Calculated properties

V$_{6}$MoFe [Cmmm] was studied in DFT-r2SCAN, where its V 3d electron count per atom (filled states) equals 4.0, its centroid of the occupied V 3d PDOS (E$_{F}$ = 0) equals -1.50 eV, its Mo 4d electron count per atom (filled states) equals 5.5, its centroid of the occupied Mo 4d PDOS (E$_{F}$ = 0) equals -2.28 eV, its Fe 3d electron count per atom (filled states) equals 6.8 and its centroid of the occupied Fe 3d PDOS (E$_{F}$ = 0) equals -2.20 eV.

Within DFT-r2SCAN, Pd$_{7}$InBi$_{2}$Sb$_{2}$ [C2/m] is found to have a Bi 6s electron count per atom (filled states) of 1.8, a centroid of the occupied Bi 6s PDOS (E$_{F}$ = 0) of -10.88 eV, a Bi 6p electron count per atom (filled states) of 3.0, a centroid of the occupied Bi 6p PDOS (E$_{F}$ = 0) of -3.02 eV, a Sb 5s electron count per atom (filled states) of 1.7 and a centroid of the occupied Sb 5s PDOS (E$_{F}$ = 0) of -9.62 eV.

Within DFT-r2SCAN, CaZn3 [R-3m] is found to have a Zn 3d electron count per atom (filled states) of 10 and a centroid of the occupied Zn 3d PDOS (E$_{F}$ = 0) of -7.49 eV.

Within r²SCAN+U+rVV10, MnAl$_{2}$I$_{2}$Cl$_{6}$ [C2/m] is found to have a Mn 3d electron count per atom (filled states) of 5.2, a centre of gravity of the occupied Mn 3d states with respect to the top of the valence band of -3.25 eV, an Al 3p electron count per atom (filled states) of 1.5, an I 5p electron count per atom (filled states) of 5.3, a centre of gravity of the occupied I 5p states with respect to the top of the valence band of -1.13 eV and a Cl 3p electron count per atom (filled states) of 5.5.

Within DFT-r2SCAN, Nb4VGa3 [I4/mcm] is found to have a Nb 4d electron count per atom (filled states) of 4.2, a centroid of the occupied Nb 4d PDOS (E$_{F}$ = 0) of -1.86 eV, a V 3d electron count per atom (filled states) of 3.8, a centroid of the occupied V 3d PDOS (E$_{F}$ = 0) of -1.46 eV, a Ga 4s electron count per atom (filled states) of 1.0 and a centroid of the occupied Ga 4s PDOS (E$_{F}$ = 0) of -6.94 eV.

Within r²SCAN+rVV10, RbCuScSe$_{3}$ [P2$_{1}$/m] is found to have a Rb 4p electron count per atom (filled states) of 6.0, a centroid of the occupied Rb 4p PDOS (E$_{F}$ = 0) of -10.62 eV, a Cu 3d electron count per atom (filled states) of 9.6, a centroid of the occupied Cu 3d PDOS (E$_{F}$ = 0) of -2.41 eV, a Sc 3d electron count per atom (filled states) of 1.7 and a Se 4p electron count per atom (filled states) of 4.8.

NbCo$_{4}$Ni [F$\bar{4}$3m] was studied in DFT-r2SCAN, where its Nb 4d electron count per atom (filled states) equals 4.5, its centroid of the occupied Nb 4d PDOS (E$_{F}$ = 0) equals -2.93 eV, its Co 3d electron count per atom (filled states) equals 7.7, its centroid of the occupied Co 3d PDOS (E$_{F}$ = 0) equals -3.04 eV, its Ni 3d electron count per atom (filled states) equals 8.8 and its centroid of the occupied Ni 3d PDOS (E$_{F}$ = 0) equals -1.74 eV.

Within DFT-r2SCAN, ScRuGa$_{3}$ [Pm$\bar{3}$m] is found to have a Sc 3d electron count per atom (filled states) of 2.0, a centroid of the occupied Sc 3d PDOS (E$_{F}$ = 0) of -2.33 eV, a Ru 4d electron count per atom (filled states) of 7.5, a centroid of the occupied Ru 4d PDOS (E$_{F}$ = 0) of -2.35 eV, a Ga 4s electron count per atom (filled states) of 1.1 and a centroid of the occupied Ga 4s PDOS (E$_{F}$ = 0) of -6.91 eV.

CdSe$_{2}$O$_{5}$ [C2/c] was studied in DFT-r2SCAN, where its Cd 4d electron count per atom (filled states) equals 9.9, its centre of gravity of the occupied Cd 4d states with respect to the top of the valence band equals -6.12 eV, its Se 4p electron count per atom (filled states) equals 2.1, its centre of gravity of the occupied Se 4p states with respect to the top of the valence band equals -4.76 eV, its O 2p electron count per atom (filled states) equals 4.9 and its centre of gravity of the occupied O 2p states with respect to the top of the valence band equals -2.70 eV.

Within r²SCAN+U+rVV10, Na$_{2}$HgMnBr$_{6}$ [R3] is found to have a Hg 5d electron count per atom (filled states) of 10, a centre of gravity of the occupied Hg 5d states with respect to the top of the valence band of -5.90 eV, a Mn 3d electron count per atom (filled states) of 5.2, a centre of gravity of the occupied Mn 3d states with respect to the top of the valence band of -3.33 eV, a Br 4p electron count per atom (filled states) of 5.6 and a centre of gravity of the occupied Br 4p states with respect to the top of the valence band of -1.80 eV.

CaY$_{2}$PdO$_{6}$ [P2$_{1}$/c] was studied in DFT-r2SCAN, where its Y 4d electron count per atom (filled states) equals 1.2, its centre of gravity of the occupied Y 4d states with respect to the top of the valence band equals -2.78 eV, its Pd 4d electron count per atom (filled states) equals 7.8, its centre of gravity of the occupied Pd 4d states with respect to the top of the valence band equals -3.59 eV, its O 2p electron count per atom (filled states) equals 5.0 and its centre of gravity of the occupied O 2p states with respect to the top of the valence band equals -2.31 eV.

Ca$_{6}$Ir$_{2}$In [Immm] was studied in DFT-r2SCAN, where its Ir 5d electron count per atom (filled states) equals 8.7, its centroid of the occupied Ir 5d PDOS (E$_{F}$ = 0) equals -2.06 eV, its In 5s electron count per atom (filled states) equals 1.6, its centroid of the occupied In 5s PDOS (E$_{F}$ = 0) equals -5.47 eV, its In 5p electron count per atom (filled states) equals 3.3 and its centroid of the occupied In 5p PDOS (E$_{F}$ = 0) equals -1.51 eV.

Sr$_{8}$AsP$_{5}$ [I$\bar{4}$] was studied in r²SCAN+rVV10, where its As 4s electron count per atom (filled states) equals 1.8, its centroid of the occupied As 4s PDOS (E$_{F}$ = 0) equals -9.12 eV, its As 4p electron count per atom (filled states) equals 4.8, its centroid of the occupied As 4p PDOS (E$_{F}$ = 0) equals -0.92 eV, its P 3p electron count per atom (filled states) equals 4.8 and its centroid of the occupied P 3p PDOS (E$_{F}$ = 0) equals -0.87 eV.

LaNi5Ge2 [Immm] was studied in DFT-r2SCAN, where its Ge 4s electron count per atom (filled states) equals 1.4, its centroid of the occupied Ge 4s PDOS (E$_{F}$ = 0) equals -9.54 eV, its Ge 4p electron count per atom (filled states) equals 3.1 and its centroid of the occupied Ge 4p PDOS (E$_{F}$ = 0) equals -3.93 eV.

Within DFT-r2SCAN, Ca$_{2}$Mg$_{3}$Ga [R$\bar{3}$m] is found to have a Ga 4s electron count per atom (filled states) of 1.7, a centroid of the occupied Ga 4s PDOS (E$_{F}$ = 0) of -5.90 eV, a Ga 4p electron count per atom (filled states) of 3.5 and a centroid of the occupied Ga 4p PDOS (E$_{F}$ = 0) of -1.93 eV.

Within DFT-r2SCAN, HfZrCoIr [F-43m] is found to have a Hf 5d electron count per atom (filled states) of 3.0, a centroid of the occupied Hf 5d PDOS (E$_{F}$ = 0) of -3.09 eV, a Zr 4d electron count per atom (filled states) of 3.1, a centroid of the occupied Zr 4d PDOS (E$_{F}$ = 0) of -3.04 eV, a Co 3d electron count per atom (filled states) of 7.7 and a centroid of the occupied Co 3d PDOS (E$_{F}$ = 0) of -2.68 eV.

YZn$_{2}$In$_{2}$ [I4/mmm] was studied in DFT-r2SCAN, where its In 5p electron count per atom (filled states) equals 2.7 and its centroid of the occupied In 5p PDOS (E$_{F}$ = 0) equals -3.46 eV.

Within r²SCAN+rVV10, TaC$_{2}$H$_{6}$TeCl$_{5}$ [Cmc2$_{1}$] is found to have a Ta 5d electron count per atom (filled states) of 3.3, a C 2p electron count per atom (filled states) of 3.5, a centre of gravity of the occupied C 2p states with respect to the top of the valence band of -4.37 eV, a H 1s electron count per atom (filled states) of 0.6, a centre of gravity of the occupied H 1s states with respect to the top of the valence band of -4.75 eV and a Te 5s electron count per atom (filled states) of 1.7.

Tl$_{3}$Rh$_{3}$NpS$_{8}$ [R$\bar{3}$m] was studied in DFT-r2SCAN, where its Np 5f electron count per atom (filled states) equals 4.0, its centroid of the occupied Np 5f PDOS (E$_{F}$ = 0) equals -0.81 eV, its S 3p electron count per atom (filled states) equals 4.4 and its centroid of the occupied S 3p PDOS (E$_{F}$ = 0) equals -3.38 eV.

iridium monoboride [P6$_{3}$/mmc] was studied in DFT-r2SCAN, where its Ir 5d electron count per atom (filled states) equals 7.8, its centroid of the occupied Ir 5d PDOS (E$_{F}$ = 0) equals -4.21 eV, its B 2p electron count per atom (filled states) equals 2.5 and its centroid of the occupied B 2p PDOS (E$_{F}$ = 0) equals -6.54 eV.

Hf$_{2}$TaSn [P4/mmm] was studied in DFT-r2SCAN, where its Hf 5d electron count per atom (filled states) equals 3.1, its centroid of the occupied Hf 5d PDOS (E$_{F}$ = 0) equals -1.83 eV, its Ta 5d electron count per atom (filled states) equals 4.1, its centroid of the occupied Ta 5d PDOS (E$_{F}$ = 0) equals -1.34 eV, its Sn 5s electron count per atom (filled states) equals 1.3 and its centroid of the occupied Sn 5s PDOS (E$_{F}$ = 0) equals -8.18 eV.

LaMgInTe3 [Cmcm] was studied in r²SCAN+rVV10, where its Te 5s electron count per atom (filled states) equals 1.8, its centre of gravity of the occupied Te 5s states with respect to the top of the valence band equals -10.46 eV, its Te 5p electron count per atom (filled states) equals 4.7 and its centre of gravity of the occupied Te 5p states with respect to the top of the valence band equals -1.98 eV.

LaP$_{7}$ [P2$_{1}$/c] was studied in DFT-r2SCAN, where its La 5d electron count per atom (filled states) equals 1.9, its centre of gravity of the occupied La 5d states with respect to the top of the valence band equals -2.53 eV, its La 4f electron count per atom (filled states) equals 0.2, its centre of gravity of the occupied La 4f states with respect to the top of the valence band equals -1.27 eV, its P 3p electron count per atom (filled states) equals 3.4 and its centre of gravity of the occupied P 3p states with respect to the top of the valence band equals -3.74 eV.

RbMnIBr$_{2}$ [P2$_{1}$/m] was studied in r²SCAN+U+rVV10, where its Rb 4p electron count per atom (filled states) equals 6.0, its centre of gravity of the occupied Rb 4p states with respect to the top of the valence band equals -9.57 eV, its Mn 3d electron count per atom (filled states) equals 5.2, its centre of gravity of the occupied Mn 3d states with respect to the top of the valence band equals -3.20 eV, its I 5p electron count per atom (filled states) equals 5.6 and its centre of gravity of the occupied I 5p states with respect to the top of the valence band equals -0.85 eV.

Zr$_{2}$CuAs$_{4}$ [P$\bar{4}$m2] was studied in DFT-r2SCAN, where its As 4p electron count per atom (filled states) equals 3.7 and its centroid of the occupied As 4p PDOS (E$_{F}$ = 0) equals -3.88 eV.

SrSn$_{2}$ [Fd$\bar{3}$m] was studied in DFT-r2SCAN, where its Sn 5s electron count per atom (filled states) equals 1.6, its centroid of the occupied Sn 5s PDOS (E$_{F}$ = 0) equals -6.94 eV, its Sn 5p electron count per atom (filled states) equals 2.9 and its centroid of the occupied Sn 5p PDOS (E$_{F}$ = 0) equals -2.90 eV.

Within r²SCAN+rVV10, Pb$_{3}$U$_{2}$Se$_{8}$ [C2/m] is found to have a Se 4p electron count per atom (filled states) of 4.4 and a centre of gravity of the occupied Se 4p states with respect to the top of the valence band of -2.00 eV.

Y$_{3}$Ru$_{2}$Ga$_{4}$ [C2/m] was studied in DFT-r2SCAN, where its Ga 4p electron count per atom (filled states) equals 2.2 and its centroid of the occupied Ga 4p PDOS (E$_{F}$ = 0) equals -2.40 eV.

Within DFT-r2SCAN, CaNiAgGe$_{2}$ [I$\bar{4}$m2] is found to have a Ge 4p electron count per atom (filled states) of 3.4 and a centroid of the occupied Ge 4p PDOS (E$_{F}$ = 0) of -3.12 eV.

Ni$_{2}$ZrTe$_{3}$ [C2/m] was studied in DFT-r2SCAN, where its Te 5p electron count per atom (filled states) equals 4.4 and its centroid of the occupied Te 5p PDOS (E$_{F}$ = 0) equals -3.35 eV.

SmCr2B6 [Immm] was studied in DFT-r2SCAN, where its Sm 5d electron count per atom (filled states) equals 2.1, its centroid of the occupied Sm 5d PDOS (E$_{F}$ = 0) equals -3.77 eV, its Cr 3d electron count per atom (filled states) equals 5.1, its centroid of the occupied Cr 3d PDOS (E$_{F}$ = 0) equals -2.90 eV, its B 2p electron count per atom (filled states) equals 2.5 and its centroid of the occupied B 2p PDOS (E$_{F}$ = 0) equals -5.02 eV.

Pt$_{7}$AuBi$_{2}$Sb$_{2}$ [I4/mmm] was studied in DFT-r2SCAN, where its Pt 5d electron count per atom (filled states) equals 9.1, its centroid of the occupied Pt 5d PDOS (E$_{F}$ = 0) equals -3.24 eV, its Au 5d electron count per atom (filled states) equals 9.6, its centroid of the occupied Au 5d PDOS (E$_{F}$ = 0) equals -4.34 eV, its Bi 6s electron count per atom (filled states) equals 1.9 and its centroid of the occupied Bi 6s PDOS (E$_{F}$ = 0) equals -11.05 eV.